Simulation summary

Formula, Space group, System, Method, Remark, Result
Mg2VI6, P-1, -, DFT-LDA, -, theoretical largest eigenvalue gap in the neighborhood of the Fermi level 0.886 eV; theoretical energy separation between the highest filled and lowest empty states 0.886 eV
MnCr2Se4, Fd-3m, "neutral Cr-on-Mn antisite, 28-atom cell", r2SCAN0, -, theoretical largest eigenvalue gap in the neighborhood of the Fermi level 0.732 eV; theoretical energy separation between the highest filled and lowest empty states 0.000 eV; total spin magnetic moment of the cell 43 μ_B; highest spin moment of any atom 4.494 μ_B
CuGeF6, P-1, -, HISS, doubtful, theoretical largest eigenvalue gap in the neighborhood of the Fermi level 6.037 eV
4H-GeC, P63mc, "neutral missing germanium atom (site 1 of 2), 32-atom supercell", AM05, -, theoretical largest eigenvalue gap in the neighborhood of the Fermi level 1.115 eV; theoretical energy separation between the highest filled and lowest empty states 0.000 eV